First-principles data

PBEsol+DMFT run on niobium silicide (NbSi) (Pnma) finished: maximum PM-phase persistent d-shell moment = 0.094 μ_B, maximum short-time (τ = 0) d-shell moment = 1.724 μ_B, quasiparticle mass renormalization = 1.093